First-principles data

We ran RPBE//rev-vdW-DF2 on EtCp + O → cyclo[C(CHCH3)CHCHCHCH] + OH (all species adsorbed on Mo(110)) (remark: not checked against measurements) and found that its ΔEr (each adsorbed species calculated separately) is 0.85 eV.
We ran RPBE//rev-vdW-DF2 on the reaction Ru(dmpd)* → Ru* + dmpd* on Ru(10-15) (dmpd: 2,4-dimethylpentadienyl) (remark: this method puts whole depositions too far uphill) and found that its ΔEr (each adsorbed species calculated separately) is -0.23 eV.
We ran RPBE//rev-vdW-DF2 on the reaction CCC* → C2* + C* on Si-terminated NiSi2(111) (remark: not checked against measurements) and found that its ΔEr (each adsorbed species calculated separately) is 0.92 eV.
We ran rev-vdW-DF2//r2SCAN+rVV10 on the etch step *WF4 + *F → WF5(g) (the W is an adatom, and takes F from the terrace) on (110) surface of tungsten carrying 0.9 F per nm² on the terrace (1.13 nm² slab cell) (remark: not checked against measurements; the open-shell product is less sure) and found that its ΔE_rxn (to separated products) is 4.40 eV, its desorption energy (E_des) of the gas-phase product is 3.76 eV and its product desorption energy from the most stable adsorption geometry found is 3.84 eV.
We ran RPBE//rev-vdW-DF2 on the elementary step CCHCHC* + * → CCHCC* + H* on Rh(211) (remark: not checked against measurements) and found that its ΔEr (each adsorbed species calculated separately) is 0.71 eV.
We ran r2SCAN+rVV10 on the reaction [C11H19O2]* + Mo(CO)6 → [C11H19O2]Mo(CO)5* + CO at a full inhibitor layer of 2,2,6,6-tetramethyl-3,5-heptanedione (enol) (bound by Hthd + OH* → C11H19O2* + H2O; 1.4 per nm²), less one molecule per cell, on amorphous SiO2 with 4.1 OH/nm² (in-plane cell area 1.45 nm²) (remark: not checked against measurements; one patch of a glass that a learned potential made; other bonds change too; the slab has a lower form) and found that its energy of the adsorbed products relative to the separated reactants is 1.03 eV and its reaction energy including product desorption, relative to the separated reactants is 1.27 eV.
We ran optB88-vdW//rev-vdW-DF2 on H transfer from adsorbed CH3CH2CH3 to the Mo/Si-terminated tetragonal MoSi2(110) surface to give CH3CH2CH2* and H* (remark: not checked against measurements) and found that its ΔEr (each adsorbed species calculated separately) is 0.32 eV.
When the reaction Mo((CH3)3CNH)((CH3)3CN)(NH2)* → Mo((CH3)3CN)(NH2)* + (CH3)3CNH* on Mo/N-terminated β-Mo2N(001) is calculated with RPBE//rev-vdW-DF2 (remark: this method puts whole depositions too far uphill; the program warned about an electronic state), the ΔEr (each adsorbed species calculated separately) is -0.09 eV.
When the elementary step NHN* + * → NH* + N* on Ir(211) is calculated with rev-vdW-DF2 (remark: not checked against measurements), the ΔEr (each adsorbed species calculated separately) is -1.10 eV.
We ran optB88-vdW//rev-vdW-DF2 on the reaction Al(C2H5)2* + RuCl4* → Al(C2H5)2Cl* + RuCl3* on the Al-terminated RuAl(100) surface (remark: this method puts whole depositions too far uphill; a bond is so stretched that an adsorbate may be little more than its pieces) and found that its ΔEr (each adsorbed species calculated separately) is -0.82 eV.
We ran ωB97M-V//r2SCAN+rVV10 on the reaction HBpin → B(pin)* + H* (HBpin = pinacolborane) on amorphous Al2O3 with 7.2 OH/nm² (in-plane cell area 1.11 nm²) (remark: not checked against measurements; one patch of a glass that a learned potential made; the product is barely a minimum; the slab has a lower form) and found that its energy of the adsorbed products relative to the separated reactants is -0.57 eV.
We ran RPBE//rev-vdW-DF2 on the reaction of adsorbed Ti(NH2)Br3 to give adsorbed Ti(HBr)(NH)Br2 on a slab of TiN(100) terminated by N/Ti (remark: this method puts whole depositions too far uphill) and found that its ΔEr (each adsorbed species calculated separately) is 2.30 eV.
We ran rev-vdW-DF2 on the reaction Hf(N(CH3)2)(NH3)* → Hf(NH3)* + N(CH3)2* on Hf/N-terminated HfN(100) (remark: this method puts whole depositions too far uphill; the program warned about an electronic state) and found that its ΔEr (each adsorbed species calculated separately) is 1.00 eV.
When the reaction SiH2Cl* → SiH* + HCl(g) (elimination from an adsorbed fragment; the group's Cl leaves with one of its own H atoms) at two bonded surface atoms (Si-SiH2Cl and Si-H) on otherwise hydrogen-terminated Si(110) surface (in-plane supercell area 1.25 nm²) is calculated with rev-vdW-DF2//r2SCAN+rVV10 (remark: not checked against measurements), the reaction energy with products at infinite separation is 2.73 eV, the ΔEr to the adsorbed product state, prior to desorption is 2.46 eV and the E_des of the gaseous product is 0.27 eV.
When the reaction Si-H* + BCl3 → Si-Cl* + BHCl2 on H/Si0.5Ge0.5(100)-(2×1) (two H per dimer, one on each atom) (in-plane cell area 1.22 nm²) is calculated with ωB97M-V//r2SCAN+rVV10 (remark: not checked against measurements; one random arrangement of the alloy), the energy of the adsorbed products relative to the separated reactants is -0.50 eV, the reaction energy including product desorption, relative to the separated reactants is -0.27 eV and the product desorption energy is 0.22 eV.
When the reaction CHOH* → CH* + OH* on Co/Si-terminated CoSi2(110) is calculated with rev-vdW-DF2 (remark: not checked against measurements), the ΔEr (each adsorbed species calculated separately) is -1.31 eV.